Computed values

- a-HfO2 (6.7 OH/nm²), reaction acetone → acetone* (bound by its C and its O), 1.19 nm² cell: optB88-vdW//r2SCAN+rVV10 (remark: r2SCAN+rVV10 missed its lab check on barriers; one patch of a glass that a learned potential made) activation barrier (from the adsorbed state) 0.54 eV, transition-state energy (relative to the separated reactants) -0.54 eV